Within r2SCAN+rVV10, Ni_3 on bare wz-ZnO(10-10) (lowest flat-lying form) is found to have a d_min(Ni-Ni) in the cluster of 2.22 Å, a d_min to surface O of 1.87 Å, a Bader net charge on the supported cluster (positive = electron-deficient) of 0.44 e, a net spin magnetisation of the cluster by Hirshfeld partitioning of 2.1 μB and a cluster–support adhesion energy, E_adh (gas-phase cluster fixed in the adsorbed geometry as reference, positive for binding) of 5.15 eV. a cluster of 6 Ni atoms on the bare TiC(100) surface (lowest flat-lying form) was studied in r2SCAN+rVV10, where its d_min(Ni-Ni) in the cluster equals 2.30 Å, its d_min to surface C equals 1.85 Å, its Bader net charge on the supported cluster (positive = electron-deficient) equals 0.10 e, its net spin magnetisation of the cluster by Hirshfeld partitioning equals 4.2 μB and its cluster–support adhesion energy, E_adh (gas-phase cluster fixed in the adsorbed geometry as reference, positive for binding) equals 12.79 eV. Within r2SCAN+rVV10, Ni_6 cluster on clean Si-Co-Si-trilayer-terminated CoSi2(111) (lowest flat-lying form) (remark: the flat form isn't level) is found to have a d_min(Ni-Ni) in the cluster of 2.32 Å, a d_min to surface Si of 2.18 Å, a Bader net charge on the supported cluster (positive = electron-deficient) of -1.48 e, a net spin magnetisation of the cluster by Hirshfeld partitioning of 2.2 μB and a cluster–support adhesion energy, E_adh (gas-phase cluster fixed in the adsorbed geometry as reference, positive for binding) of 20.37 eV.